Calculated properties

When the aluminum protactinium vanadium oxide AlPaVO₆ (space group No. 149) is calculated with DFT (r2SCAN), the formation energy per atom is -3.27 eV per atom. We ran r²SCAN+rVV10 on the thallium vanadium selenide Tl₄VSe₄ (space group No. 121) and found that its formation energy per atom is -0.49 eV per atom. We ran DFT (r2SCAN) on intermetallic Pd₃Ag₅ (space group No. 65) and found that its formation energy per atom is -0.07 eV per atom. We ran r²SCAN+rVV10 on La6RhSe5 (space group C2/m) and found that its formation energy per atom is -2.01 eV per atom. We ran r²SCAN+rVV10 on C14H14N4O2 (space group P21/c) and found that its formation energy per atom is -0.16 eV per atom. When Co4IrAl5 (space group P4/mmm) is calculated with DFT (r2SCAN), the formation energy per atom is -0.64 eV per atom. When Y₂FeRh₂Ir₂B₄ (space group No. 69) is calculated with DFT (r2SCAN), the formation energy per atom is -0.69 eV per atom. When Sc2Pt4AlSi (space group Amm2) is calculated with DFT (r2SCAN), the formation energy per atom is -1.22 eV per atom. We ran DFT (r2SCAN) on intermetallic Ca₃Ag₇Ga₂ (space group No. 166) and found that its formation energy per atom is -0.25 eV per atom. When intermetallic Mg₁₄FeBi (space group No. 187) is calculated with DFT (r2SCAN), the formation energy per atom is 0.06 eV per atom. When intermetallic Sc₄Ni₂ZnGa (space group No. 166) is calculated with DFT (r2SCAN), the formation energy per atom is -0.48 eV per atom. We ran DFT (r2SCAN) on intermetallic CaZrPd₆ (space group No. 123) and found that its formation energy per atom is -0.71 eV per atom.